DFT results

Task: estimate the r²SCAN result for a (0001) slab of ReNaN2 (P63/mmc, hexagonal).
Answer: VBM depth below vacuum 2.44 eV

Task: estimate the r2SCAN+rVV10 result for GaInTeO6 (P312, trigonal).
Answer: net spin moment 0.00 μB/atom

Q: What does r²SCAN give for a (001) slab of Au8Mg (C2/m, monoclinic)?
A: The work function Φ is 5.18 eV.

Q: What does PBE give for the (0001) surface of CsNi2S4 (R-3m) (another cut)?
A: The specific surface energy is 0.45 J/m².